formula & symmetry & case & theory & result \\
\hline
tetragonal LaGa₆Al & P4/mmm & - & r2SCAN+SOC & calculated bandgap 0.00 eV \\
trigonal InGaAlN₃ & P3m1 & +1% uniaxial strain along [0001] & r2SCAN & strain energy Es 1.265 meV/atom; applied uniaxial stress (σ > 0 for tension) 3.421 GPa \\
monoclinic RbHBrI & Pm & - & PBEsol & electron effective mass 0.36 m_0 \\
tetragonal RuRhGa₂ & P4/mmm & - & BEEF-vdW & average DOS within approximately ±0.2 eV of the Fermi level 0.383 states/eV per atom; mean Fermi speed 5.758 10⁵ m/s; isotropic shear modulus μ (Hill approximation) 86.34 GPa; Hill-averaged Young's modulus 224.3 GPa; elastic stiffness c11 298.9 GPa; elastic stiffness c12 127.2 GPa \\
trigonal TlCdSbCl₆ & P312 & - & PBEsol & volume per atom 30.8 Å3/atom \\
TiSiC2 & P63mc & on the lattice of HfSiC2 & HSE06 & calculated minimum direct band gap 1.802 eV \\
rhombohedral Ca₂Pt₃Ag & R3̄m & - & PBEsol & elastic stiffness c33 205.6 GPa; elastic stiffness c44 43.81 GPa; directionally averaged bare plasma frequency 4.292 eV; unscreened plasma energy in the basal plane 4.437 eV; intraband plasma energy for polarisation parallel to the c axis 3.986 eV; ρ0λ averaged over transport directions 14.52 10⁻¹⁶ Ω m² \\
CaCdSi2N4 & I-4 & - & B3PW91 & calculated minimum direct band gap 4.373 eV \\
HgAl2Te4 & P-42m & - & B3LYP & calculated bandgap 1.89 eV \\
tetragonal BaAuGa₂Si & I4mm & - & PBEsol & elastic stiffness c33 105.1 GPa; elastic stiffness c44 45.36 GPa; directionally averaged bare plasma frequency 4.554 eV; unscreened plasma energy in the basal plane 4.942 eV; intraband plasma energy for polarisation parallel to the c axis 3.659 eV; ρ0λ averaged over transport directions 16.95 10⁻¹⁶ Ω m² \\
tetragonal Mg₂Zn₃Te₅ & I4̄m2 & +1.5% uniaxial strain along [110] & MACE-MPA-0 (machine-learned potential) & strain energy Es 0.607 meV/atom; applied uniaxial stress (σ > 0 for tension) 0.417 GPa \\
tetragonal Pb₄CdS₅ & I4 & - & r2SCAN & electron effective mass 0.23 m_0 \\